First-principles data

Task: estimate the B2GP-PLYP-D3(BJ)//ωB97X-D3(BJ) result for gaseous MoCl3Br2⁺ (singlet, cation of: dibromotrichloromolybdenum) (remark: a ground state's spin is unsure).
Answer: Eel(S = 1) − Eel(S = 0) 0.76 eV

Task: estimate the ωB97M-V//ωB97X-D3(BJ) result for gaseous IrO⁻ (triplet, anion of: iridium monoxide) (remark: the singlet is spin-contaminated, so the true gap is probably about twice this).
Answer: electronic energy of the singlet state with respect to the triplet state 0.31 eV

Q: What does r²SCAN+rVV10//rev-vdW-DF2 give for CCHCHCHCO(ads) → CHCHCHC(ads) + CO(ads) on Ni(111) (remark: the same calculation in rev-vdW-DF2 missed its lab check)?
A: The activation energy (Ea) relative to the adsorbed reactant state is 0.55 eV.

Q: What does rev-vdW-DF2//r²SCAN+rVV10 give for HfCl4 over fluorinated rutile SnO2(110) bearing F at 4.7 nm⁻² in terminal and 4.7 nm⁻² in bridging sites (coverage 0.78 per nm², intact) (remark: not checked against measurements; partly dissociated, with a bond stretched by over 18%; depends on the slab's thickness; a bond of the surface opens)?
A: The adsorption energy (negative if bound) is -1.05 eV.

Q: What does rev-vdW-DF2 give for the reaction Ru(CH3NC(CH3)NCH2)(Me-amd)(CO)2* → Ru(Me-amd)(CO)2* + CH3NC(CH3)NCH2* on Ru/Si-terminated CsCl-type RuSi(110) (Me-amd: N,N'-dimethylacetamidinate)?
A: The Ru-N separation at the saddle point for the dissociating bond is 2.78 Å, the ν_imag of the transition state (magnitude, slab frozen) is 128 1/cm, the net atomic Bader charges summed over the adsorbate in the transition state is -1.04 e and the ZPE(TS) − ZPE(reactant state) is -0.04 eV.

Task: estimate the HISS result for yttrium on a lattice site in diamond-cubic germanium (net spin 0 μB at charge +1 and 1 μB at charge 0) (remark: it has rearranged away from the named sites; one charge is never the lowest (negative U); such values missed their lab check).
Answer: photoluminescence linewidth at 0 K for recombination of a conduction-band electron with the defect in charge state +1 0.08 eV and full width at half maximum of the emission band at 0 K for hole capture at charge 0 0.06 eV

Q: What does scalar-relativistic r²SCAN give for an isolated neutral Rh–Cs atom pair (lowest electronic state found, the interaction energy over the bare nuclei's repulsion) (remark: not checked against measurements)?
A: The ratio of the interatomic potential to the unscreened nuclear Coulomb repulsion at 0.35 Å is 0.0896, the ratio of the interatomic potential to the unscreened nuclear Coulomb repulsion at 0.4 Å is 0.0709, the ratio of the interatomic potential to the unscreened nuclear Coulomb repulsion at 0.45 Å is 0.0577, the ratio of the interatomic potential to the unscreened nuclear Coulomb repulsion at 0.5 Å is 0.0476, the ratio of the interatomic potential to the unscreened nuclear Coulomb repulsion at 0.6 Å is 0.0324 and the ratio of the interatomic potential to the unscreened nuclear Coulomb repulsion at 0.7 Å is 0.0218.

Task: estimate the r²SCAN+rVV10//rev-vdW-DF2 result for CO/Al3Ti(110) adlayer system with Al termination (1.4 nm² cell) (remark: not checked against measurements; the surface itself rearranges; at best metastable in rev-vdW-DF2; a forced packing, past saturation).
Answer: E_ads per adsorbate at 15.0 nm⁻² (average, negative = bound) -0.69 eV

Task: estimate the rev-vdW-DF2 result for an ordered monolayer of the alcohol C4H10O (R-OH → RO* + H*, R = butyl, H* on a surface anion) on bare anatase TiO2(101) (5.17 molecules per nm², 2 per cell) (remark: this kind of calculation missed its lab check; such tilts were far too large; protons moved, so the layer isn't quite the equation's product).
Answer: mean chain tilt from the substrate normal 28.5 deg

Q: What does r²SCAN-D4//ωB97X-D3(BJ) give for gaseous FeCpCl (name: chloro(cyclopentadienyl)iron) (remark: not checked against measurements)?
A: The VIE is 8.16 eV, the vertical electron affinity EA_v is 1.19 eV, the adiabatic electron affinity EA_ad is 1.23 eV and the anion vertical electron detachment energy (VEDE) is 1.28 eV.

Task: estimate the r2SCAN meta-GGA result for bcc Mo(110) under a thin melt-quenched Si3N4 layer (layer of 50 atoms per nm², mean of 2 samples, 112 Å² surface cell) (remark: a learned potential made the layer).
Answer: mean Mo-N bond length at the interface with the substrate, added-atom bonds only 2.14 Å and mean Mo-Si bond length at the interface with the substrate, added-atom bonds only 2.83 Å

Task: estimate the RPBE result for indium phosphide (space group F-43m, cubic) (in uniaxial strain normal to (110), lateral lattice held).
Answer: true stress σ at a tensile strain of 18% 10.1 GPa, true stress σ at a tensile strain of 21% 10.4 GPa, true stress σ at a tensile strain of 24% 10.5 GPa, true stress σ at a tensile strain of 27% 10.3 GPa and true stress σ at a tensile strain of 30% 9.97 GPa

Q: What does r²SCAN+rVV10//rev-vdW-DF2 give for CH3C(CH2)CH2 on Al-terminated θ-CuAl2(001) (remark: the same calculation in rev-vdW-DF2 missed its lab check)?
A: The formation energy relative to CH4(g) and H2(g) is 2.91 eV.

Task: estimate the r²SCAN+rVV10 result for an orthorhombic (Pca2_1) Hf0.5Zr0.5O2(001) ferroelectric capacitor with W(110) electrodes at zero bias (8 cation planes thick, ordered alloy, bcc W strained to fit the film, abrupt single-domain model, polarization counted from cubic fluorite, with 1/2 O removed for each outermost cation at its top interface, polarized away from the top interface, at the interface that the polarization points away from) (remark: not checked against measurements).
Answer: interlayer spacing between the last cation layer of the film and the first electrode layer 2.73 Å, intralayer buckling of the electrode's 1st layer 0.26 Å, Q_Bader/A of the electrode's nearer half -0.32 e/nm², average net Bader charge of the outermost O in the film -1.27 e and maximum protrusion of film oxygen beyond the film's outermost cations 1.33 Å

Q: What does r²SCAN-D4//ωB97X-D3(BJ) give for the gas-phase dissociation Ge(CH2tBu)Cl3 → Ge(CH2tBu)Cl2 + Cl (remark: not checked against measurements)?
A: The energy required to break the bond at T = 0 K is 3.87 eV.

Task: estimate the B2GP-PLYP-D3(BJ)//ωB97X-D3(BJ) result for the SnCl3 + rearranged O2CH⁺ + 2e⁻ channel in the electron ionization of gas-phase SnCl3(O2CH) (remark: not checked against measurements).
Answer: 0 K thermochemical threshold energy 11.09 eV